| Crystal | Symmetry | Functional | Formation energy [eV/atom] | experiment |
|---|---|---|---|---|
| Mg₃TiO₃N | P4/mmm, no. 123 | DFT (r2SCAN) | -2.61 | - |
| alpha-GeSe | - | HSE06+D3 | -0.27 | formation enthalpy = -50.3 kJ/mol (298.15 K) |
| Sc₃ZrN₃ | I4̄3m, no. 217 | DFT (r2SCAN) | -1.83 | - |
| KSrSi2O6 | Fm-3m | DFT (r2SCAN) | -2.47 | - |